DFT results

Calculations on the (10-11) Co₅Ge₃ surface in P6₃/mcm, no. 193 (9.3 Å thin film) with HSE06 yield a calculated band gap of 0.0 eV.
Calculations on Mo₆Ta₅W in Immm, no. 71 with PBEsol yield a formation energy of -0.2 eV/atom.